* tetragonal NbRu(101) grown on tetragonal HfSiO4(100), fit 4: r2SCAN+rVV10 shortest distance across 2.07 Å, interface dipole 0.277 eV
* hexagonal Mg(0001) grown on rhombohedral B6O(01-12), fit 2: r2SCAN+rVV10 shortest distance across 1.91 Å, interface dipole -0.732 eV
* Pm-3m ZrRu(110) on Pnma LaLuO3(100): r2SCAN+rVV10 shortest distance across 2.02 Å, interface dipole 1.23 eV
* cubic CoSi(100) grown on tetragonal LaSF(001): r2SCAN+rVV10 shortest distance across 2.28 Å, interface dipole -0.0207 eV
* cubic Nb(110) grown on tetragonal Li2CN2(101): r2SCAN+rVV10 shortest distance across 2.34 Å, interface dipole 2.51 eV
* hexagonal TaB2(10-12) grown on cubic CdSe(110), fit 3: r2SCAN+rVV10 shortest distance across 2.52 Å, interface dipole -0.350 eV
* orthorhombic AuSn4(110) grown on rhombohedral KPrTe2(10-14): r2SCAN+rVV10 shortest distance across 2.88 Å, interface dipole 0.696 eV
* cubic Au(111) grown on trigonal Si3N4(10-10): r2SCAN+rVV10 shortest distance across 2.05 Å, interface dipole -0.00109 eV
* cubic PaAs(100) grown on trigonal CaZn2As2(10-11): r2SCAN+rVV10 shortest distance across 2.51 Å, interface dipole -0.0638 eV
* tetragonal Nb3B2(100) grown on monoclinic La2SiO5(100), fit 2: r2SCAN+rVV10 shortest distance across 2.11 Å, interface dipole 2.17 eV
* cubic RuAl(100) grown on cubic MgO(100), fit 2: r2SCAN+rVV10 shortest distance across 2.30 Å, interface dipole 1.74 eV
* cubic PtIn2(111) grown on trigonal SnSe2(0001): r2SCAN+rVV10 shortest distance across 2.58 Å, interface dipole -1.12 eV
* P63/mmc NiSb(10-10) on Pm-3m LaAlO3(110), fit 2: r2SCAN+rVV10 shortest distance across 2.08 Å, interface dipole 0.764 eV
* Fm-3m Al(110) on Pnma GdScO3(001): r2SCAN+rVV10 shortest distance across 1.78 Å, interface dipole 0.789 eV
* trigonal Ti6O(10-10) grown on orthorhombic CrSBr(001): r2SCAN+rVV10 shortest distance across 2.63 Å, interface dipole -2.17 eV
* tetragonal TiAl(101) grown on cubic CaSe(100), fit 2: r2SCAN+rVV10 shortest distance across 2.70 Å, interface dipole 1.59 eV
* cubic Au(100) grown on tetragonal K2UO4(001): r2SCAN+rVV10 shortest distance across 3.54 Å, interface dipole 1.37 eV
* orthorhombic TaB(010) grown on TiO2(100) [P42/mnm]: r2SCAN+rVV10 shortest distance across 1.95 Å, interface dipole -1.00 eV
* hexagonal Be(0001) grown on tetragonal CuBS2(101), fit 3: r2SCAN+rVV10 shortest distance across 2.07 Å, interface dipole 0.943 eV
* Pm-3m YAg(110) on F-43m AlAs(110): r2SCAN+rVV10 shortest distance across 2.70 Å, interface dipole -0.949 eV
* orthorhombic ZrGe2(010) grown on trigonal HfS2(0001): r2SCAN+rVV10 shortest distance across 2.58 Å, interface dipole -1.42 eV
* cubic Pt(111) grown on tetragonal YPO4(110): r2SCAN+rVV10 shortest distance across 2.18 Å, interface dipole 0.815 eV
* orthorhombic CuSe2(010) grown on cubic InP(110): r2SCAN+rVV10 shortest distance across 2.25 Å, interface dipole 0.352 eV
* cubic Nb(100) grown on triclinic HfZrO4(001) [baddeleyite (001)]: r2SCAN+rVV10 shortest distance across 2.02 Å, interface dipole -0.198 eV